Q: What does HSE06 on r²SCAN geometries give for an O atom (bonded to 4 In; 3.54 Å from the defect) at an O vacancy holding two H (charge 0; as two H on metals; the missing O was bonded to 3 In; nearest metals In at 2.0 Å, In at 2.2 Å, In at 2.5 Å, Zn at 2.6 Å and In at 3.6 Å) in amorphous multicomponent oxide with In, Ga and Zn cations in a mole ratio of 3:1:1 (remark: such values missed their lab check; a learned potential made the glass; the sign means little, as η is near 1)?
A: The NQCC C_Q for ¹⁷O is -2.51 MHz.

Task: estimate the HSE06 on r²SCAN geometries result for an O atom (bonded to 1 In, 1 Ga and 1 Zn; 1.81 Å from the defect) at an O vacancy (charge +2; the missing O was bonded to 2 In, 1 Ga and 1 Zn; nearest metals Ga at 2.1 Å, In at 2.4 Å, Zn at 2.6 Å, In at 2.8 Å and Zn at 3.2 Å) in InGaZnO4 in the amorphous phase (remark: such values missed their lab check; a learned potential made the glass; includes a lasting rearrangement of the glass).
Answer: NQCC C_Q for ¹⁷O 4.42 MHz

Task: estimate the LAK on r²SCAN geometries result for an O atom (bonded to 4 In; 3.84 Å from the defect) at interstitial H (charge +1; as a hydroxyl; nearest metals In at 2.6 Å, In at 2.6 Å, Ga at 2.7 Å, In at 3.1 Å and Zn at 3.2 Å) in amorphous multicomponent oxide with In, Ga and Zn cations in a mole ratio of 10:1:1 (remark: such values missed their lab check; a learned potential made the glass).
Answer: NQCC C_Q for ¹⁷O 1.18 MHz

Task: estimate the r²SCAN result for an O atom (bonded to 1 In, 1 Ga and 2 Zn; 3.00 Å from the defect) at an O vacancy (charge +2; the missing O was bonded to 1 In and 3 Zn; nearest metals In at 1.6 Å, Zn at 2.5 Å, Zn at 2.5 Å, Zn at 2.7 Å and Ga at 3.0 Å) in amorphous multicomponent oxide with In, Ga and Zn cations in a mole ratio of 1:1:4 (remark: such values missed their lab check; a learned potential made the glass).
Answer: NQCC C_Q for ¹⁷O -2.89 MHz and electric-field-gradient (EFG) asymmetry η 0.27

Q: What does LAK on r²SCAN geometries give for an O atom (bonded to 2 Ga and 2 Zn; 3.11 Å from the defect) at interstitial H (charge -1; as a hydroxyl; nearest metals Zn at 2.4 Å, Ga at 2.6 Å, Ga at 2.7 Å, Zn at 3.0 Å and Ga at 3.0 Å) in amorphous In-Ga-Zn oxide (In:Ga:Zn = 1:1:2) (remark: such values missed their lab check; a learned potential made the glass; metals trap two of the electrons, and in HSE06 such forms are almost never as stable as charge +1)?
A: The NQCC C_Q for ¹⁷O is 1.82 MHz.

Q: What does r²SCAN give for an O atom (bonded to 4 In; 3.31 Å from the defect) at interstitial H (charge -1; as H on metal; nearest metals In at 1.9 Å, Zn at 2.0 Å, In at 2.0 Å, Ga at 3.2 Å and In at 3.5 Å) in amorphous multicomponent oxide with In, Ga and Zn cations in a mole ratio of 4:1:1 (remark: such values missed their lab check; a learned potential made the glass; usually not the lowest form at this charge)?
A: The NQCC C_Q for ¹⁷O is 2.56 MHz and the electric-field-gradient (EFG) asymmetry η is 0.60.

Task: estimate the r²SCAN result for an O atom (bonded to 1 In, 1 Ga and 2 Zn; 2.82 Å from the defect) at interstitial H (charge -1; as a hydroxyl; nearest metals Zn at 2.5 Å, Zn at 2.6 Å, Ga at 2.7 Å, In at 2.8 Å and Ga at 3.0 Å) in amorphous In-Ga-Zn oxide (In:Ga:Zn = 2:1:1) (remark: such values missed their lab check; a learned potential made the glass; the structure isn't a minimum in HSE06; metals trap two of the electrons, and in HSE06 such forms are almost never as stable as charge +1; includes a lasting rearrangement of the glass).
Answer: NQCC C_Q for ¹⁷O 3.09 MHz and electric-field-gradient (EFG) asymmetry η 0.52

Q: What does HSE06 on r²SCAN geometries give for an O atom (bonded to 3 Zn; 3.16 Å from the defect) at an O vacancy (charge +2; the missing O was bonded to 2 In and 2 Zn; nearest metals In at 2.4 Å, Zn at 2.7 Å, In at 2.8 Å, Zn at 3.2 Å and In at 3.6 Å) in amorphous multicomponent oxide with In, Ga and Zn cations in a mole ratio of 2:1:2 (remark: such values missed their lab check; a learned potential made the glass; includes a lasting rearrangement of the glass)?
A: The NQCC C_Q for ¹⁷O is 5.26 MHz.